Computed values

| compound | space group | case | theory | remark | calculated band gap [eV] | experimental value |
|---|---|---|---|---|---|---|
| orthorhombic MnCo₂Ga₈ | Cmmm | - | hybrid DFT (HSE06) | - | 0.00 | - |
| Pt5Ge | C2/m | (110) surface, 13.4 Å film | HSEsol | - | 0.00 | - |
| monoclinic Au₂CuSn₄ | C2/m | (001) surface, 17.6 Å thick | hybrid DFT (HSE06) | - | 0.00 | - |
| Na2ZnPH | P21/m | (100) surface, 6.0 Å film | r2SCAN+rVV10 | - | 1.12 | - |
| BiVO4 | Pbcn | - | DFT-PBEsol | - | 2.31 | - |
| Y4AgIn | P4/mmm | (110) surface, 5.0 Å film | HISS | - | 0.00 | - |
| tetragonal Zr₄WZn₃ | P4/mmm | - | DFT (r2SCAN) | - | 0.00 | - |
| trigonal TaMoAs₂ | P3̄m1 | (101̄0) surface, 11.5 Å thick | hybrid DFT (HSE06) | - | 0.00 | - |
| orthorhombic dicopper tin trisulfide (Cu₂SnS₃) | Imm2 | (010) surface, 11.4 Å thick | HSEsol | - | 0.81 | - |
| RbCaCl3 | R3c | (11-20) surface, 3.8 Å film | hybrid DFT (HSE06) | - | 5.75 | - |
| tetragonal NbW₈ | I4/mmm | - | HSE12 | - | 0.00 | - |
| BaMgAsF | - | (100)-cut slab, slab thickness of about 11 Å, indexed in the ordered cell, As atoms nearest the surface replaced with Bi | hybrid DFT (HSE06) | - | 0.86 | - |
| Nb2Rh | I4/mcm | (100) surface, 6.2 Å film | hybrid DFT (HSE06) | - | 0.00 | - |
| monoclinic RhNiSiGe₃ | Cm | - | DFT (r2SCAN) | - | 0.00 | - |
| tetragonal Nb₄VMn₅ | P4/mmm | (110) surface, 8.5 Å thick | r2SCAN+rVV10 | doubtful | 0.00 | - |
| monoclinic Mg₂MnIBr₅ | Cm | - | GW (G0W0 from r2SCAN) | - | 5.27 | - |
| orthorhombic Ti₄Cu₂AlPt₃ | Amm2 | - | DFT-PBEsol | - | 0.00 | - |
| NbMoO4 | I-4m2 | (100) surface, 6.0 Å film | PBEsol+DMFT | - | 0.00 | - |
| BaCo2Ga5 | Immm | (100) surface, 8.1 Å film | hybrid DFT (HSE06) | - | 0.00 | - |
| MnCoPtGa | - | (110) film, about 8 Å thick, with Ni for the outermost Co | PBEsol+DMFT | - | 0.00 | - |
| orthorhombic Ga₃NP₂ | Imm2 | (010) surface, 5.5 Å thick | DFT (r2SCAN) | - | 0.92 | - |
| monoclinic YIr₃ | C2/m | (100) surface, 8.6 Å thick | r2SCAN+rVV10 | - | 0.00 | bulk YIr3 (R-3m): band gap 0 eV (a metal, no gap) |
| monoclinic SrCF | C2/m | - | hybrid DFT (HSE06) | - | 5.02 | - |
| cubic CrAsTe | P2₁3 | - | PBEsol+DMFT | - | 0.80 | - |